DFT results

RPA+ on r²SCAN's orbitals run on β-Ga₂O₃, interstitial Fe diffusion, q=+3, unpaired electrons: 5 (remark: this method missed its lab check) finished: [0 1 0] migration barrier = 0.68 eV
RPA+ on HSE06's orbitals run on WSe2, Cl migration by the vacancy mechanism, bulk 2H, on Se's site, paired with a vacancy of Se, charge +1 (remark: The program warned of gap_may_close; this method missed its lab check) finished: migration energy within the (0 0 1) plane = 3.11 eV
r2SCAN meta-GGA run on Si, interstitial O diffusion, q=0 (remark: At the highest saddle the closed shell isn't the lowest electronic state) finished: migration barrier in all three dimensions = 2.62 eV
RPA+ on r²SCAN's orbitals run on polar orthorhombic HfO₂, interstitial Ni diffusion, q=0 (remark: this method missed its lab check) finished: [0 0 1] migration barrier = 1.00 eV
r2SCAN meta-GGA run on bixbyite Y₂O₃ (#206), interstitial Zr diffusion, q=+2 (remark: If the spin changes on the way, to 2 unpaired electrons, the barrier in r2SCAN could be as low as 2.01 eV; If the spin changes on the way, to 2 unpaired electrons, the barrier in HSE06 could be as low as 1.94 eV) finished: migration barrier in all three dimensions = 2.14 eV
RPA+ on r²SCAN's orbitals run on α-quartz SiO₂, vacancy-assisted diffusion of substitutional N on O sites, q=-1 (remark: At the highest saddle the closed shell isn't the lowest electronic state; this method missed its lab check) finished: [0 0 1] migration barrier = 4.84 eV
r2SCAN meta-GGA run on rutile GeO₂ (#136), vacancy-assisted diffusion of substitutional Ga on Ge sites, q=-5 (remark: The guest and the vacancy have formal charges of one sign, so they may repel, and be kept together only by the definition) finished: [1 -1 0] migration barrier = 2.71 eV, maximum E_saddle among steps that move the dopant = 1.84 eV, Em in the (1 1 0) plane (upper bound) = 2.99 eV, upper limit of the migration energy for three-dimensional diffusion = 3.15 eV
RPA+ on r²SCAN's orbitals run on corundum Al₂O₃, interstitial Mo diffusion, q=+2, unpaired electrons: 2 (remark: 1 of the search's elastic bands or relaxations gave no result, which could hide a lower path; this method missed its lab check) finished: [0 0 1] migration barrier = 3.54 eV
r2SCAN meta-GGA run on zinc blende ZnS (#216), interstitial Co diffusion, q=+2, unpaired electrons: 3 finished: migration barrier in all three dimensions = 0.67 eV
HSE06 hybrid DFT run on ZrO2 (P21/c), Cl migration by the vacancy mechanism, monoclinic, on O's site, paired with a vacancy of O, charge +1 (remark: At the highest saddle the closed shell isn't the lowest electronic state) finished: migration barrier within the (1 0 0) plane = 2.58 eV
RPA+ on HSE06's orbitals run on hexagonal La₂O₃, interstitial Au diffusion, q=+1 (remark: this method missed its lab check) finished: migration energy within the (0 0 1) plane = 0.34 eV
CCSD(T) embedded in RPA+ run on BN, Ag migration by the interstitial mechanism, hexagonal, charge +1 (remark: In this method r2SCAN's two structures are level within 0.03 eV, so they probably aren't its own minimum and saddle, and its own barrier may be higher; this method missed its lab check) finished: migration energy within the (0 0 1) plane = 0.01 eV
r2SCAN meta-GGA run on C (Fd-3m), Co migration by the interstitial mechanism, diamond-cubic, charge +1, unpaired electrons: 2 finished: migration barrier in all three dimensions = 0.80 eV
r²SCAN on a learned potential's paths run on CaAuSn (#216), interstitial Au diffusion, path: the easiest finished: migration barrier = 1.22 eV
r2SCAN meta-GGA run on 4H-SiC (#186), interstitial Mn diffusion, q=+2, unpaired electrons: 5 finished: migration barrier within the (0 0 1) plane = 2.34 eV, upper limit of the migration energy for three-dimensional diffusion = 2.55 eV
r2SCAN meta-GGA run on bulk 2H-MoS₂, interstitial Co diffusion, q=+1, unpaired electrons: 2 (remark: this method missed its lab check) finished: migration energy within the (0 0 1) plane = 0.50 eV